We ran BEEF-vdW on Au1 Ca1 Li1 (Imm2, #44) and found that its electronic DOS in a window of about ±0.2 eV centered on the Fermi energy is 0.474 states/eV per atom. When Ga1 Mn1 Ni2 (P4/mmm, #123) is calculated with DFT-PBEsol, the electronic DOS in a window of about ±0.2 eV centered on the Fermi energy is 0.485 states/eV per atom, the average Fermi velocity is 3.509 10⁵ m/s, the near-EF spin polarization is -35.18 % and the maximum spin magnetic moment on a single atom is 3.304 μ_B. Experimentally, Ga1 Mn1 Ni2 (L2_1, Fm-3m) has an ordered moment of 3.86 μB (for Mn). We ran MN15-L on Nb3 Te2 (I4/mmm, #139) ((001) in-plane biaxial strain of +2%, no out-of-plane cell relaxation) and found that its electronic DOS in a window of about ±0.2 eV centered on the Fermi energy is 0.506 states/eV per atom. We ran DFT-PBEsol on Au1 Sr2 (Fm-3m, #225) and found that its electronic DOS in a window of about ±0.2 eV centered on the Fermi energy is 1.016 states/eV per atom, its average Fermi velocity is 3.714 10⁵ m/s, its Voigt–Reuss–Hill shear modulus is 6.28 GPa, its Hill-averaged Young's modulus is 17.47 GPa, its elastic stiffness coefficient c11 is 54.81 GPa and its elastic stiffness coefficient c12 is 12.57 GPa. We ran r2SCAN+rVV10+SOC on Ag3 Cu5 (Amm2, #38) and found that its electronic DOS in a window of about ±0.2 eV centered on the Fermi energy is 0.310 states/eV per atom. When C5 Mo3 W2 (P-6m2, #187) is calculated with DFT (LDA), the electronic DOS in a window of about ±0.2 eV centered on the Fermi energy is 0.194 states/eV per atom. When MgSe2 (R-3m) is calculated with DFT-PBEsol, the electronic DOS in a window of about ±0.2 eV centered on the Fermi energy is 0.118 states/eV per atom. We ran hybrid DFT (HSE06) on V2AlC (vanadium aluminum carbide) (R-3m, #166) and found that its electronic DOS in a window of about ±0.2 eV centered on the Fermi energy is 0.650 states/eV per atom and its average Fermi velocity is 3.209 10⁵ m/s. When hexagonal close-packed rhodium (8 GPa) is calculated with PBEsol+SOC, the electronic DOS in a window of about ±0.2 eV centered on the Fermi energy is 1.589 states/eV per atom. When Ni2B (dinickel boride) (C2/m, #12) is calculated with AM05, the electronic DOS in a window of about ±0.2 eV centered on the Fermi energy is 0.465 states/eV per atom. When Ag1 Hg3 (Cmmm, #65) is calculated with SOGGA, the electronic DOS in a window of about ±0.2 eV centered on the Fermi energy is 0.274 states/eV per atom and the average Fermi velocity is 11.17 10⁵ m/s. We ran DFT (LDA) on Sc2NbAlC (P4/mmm) (on the lattice of Sc2ZrAlC) and found that its electronic DOS in a window of about ±0.2 eV centered on the Fermi energy is 0.552 states/eV per atom. When Al3 Ir2 Rh1 (Cmmm, #65) ((001)-plane biaxial strain: +2%) is calculated with hybrid DFT (HSE06), the electronic DOS in a window of about ±0.2 eV centered on the Fermi energy is 0.228 states/eV per atom, the E(ε) − E(0) is 14.67 meV/atom and the avg. in-plane stress (+ = tension) is 8.623 GPa. We ran DFT-PBEsol on AgCu2InS4 (I-42m) (on the lattice of AgCu2GaS4) and found that its electronic DOS in a window of about ±0.2 eV centered on the Fermi energy is 0.585 states/eV per atom. When Ni1 Y2 Zn1 (P4/mmm, #123) is calculated with LDA (VWN)+SOC, the electronic DOS in a window of about ±0.2 eV centered on the Fermi energy is 0.633 states/eV per atom. We ran hybrid DFT (HSE06) on Al1 Pt6 Zr1 (P4/mmm, #123) and found that its electronic DOS in a window of about ±0.2 eV centered on the Fermi energy is 0.351 states/eV per atom. When Pt1 Ti1 Zr1 (P4/nmm, #129) is calculated with DFT (r2SCAN), the electronic DOS in a window of about ±0.2 eV centered on the Fermi energy is 0.578 states/eV per atom. We ran SG4 on C1 Nb1 Si1 Zr1 (P-3m1, #164) (at the lattice parameters of ZrNbCGe) and found that its electronic DOS in a window of about ±0.2 eV centered on the Fermi energy is 0.376 states/eV per atom. We ran HISS+SOC on Ca1 N1 Sb1 Y2 (P4/mmm, #123) and found that its electronic DOS in a window of about ±0.2 eV centered on the Fermi energy is 0.510 states/eV per atom. We ran optB86b-vdW on CrNi5 (Cmmm) (on the lattice of WNi5) and found that its electronic DOS in a window of about ±0.2 eV centered on the Fermi energy is 1.692 states/eV per atom, its near-EF spin polarization is 41.65 % and its maximum spin magnetic moment on a single atom is 1.936 μ_B. We ran DFT-PBEsol on PdB (P4/nmm) (remark: doubtful: the k-mesh, or the interpolation on it, may be too coarse) and found that its electronic DOS in a window of about ±0.2 eV centered on the Fermi energy is 0.252 states/eV per atom and its average Fermi velocity is 4.634 10⁵ m/s. When Ba1 Fe1 O3 (Pm-3m, #221) ((001)-plane biaxial strain: -0.75%) is calculated with hybrid DFT (HSE06), the electronic DOS in a window of about ±0.2 eV centered on the Fermi energy is 0.089 states/eV per atom, the near-EF spin polarization is 100 %, the maximum spin magnetic moment on a single atom is 3.705 μ_B, the E(ε) − E(0) is 1.188 meV/atom and the avg. in-plane stress (+ = tension) is -2.066 GPa. We ran MS0 on Pt2NiRu5 (I4/mmm) (on the lattice of Co2NiRu5) and found that its electronic DOS in a window of about ±0.2 eV centered on the Fermi energy is 1.001 states/eV per atom. When Mg1 Pd1 Pt1 Si1 (F-43m, #216) is calculated with DFT (r2SCAN), the electronic DOS in a window of about ±0.2 eV centered on the Fermi energy is 0.368 states/eV per atom, the average Fermi velocity is 8.701 10⁵ m/s, the Drude plasma energy ħω_p averaged over directions is 7.365 eV and the ⟨ρλ⟩ (orientational average) is 8.280 10⁻¹⁶ Ω m².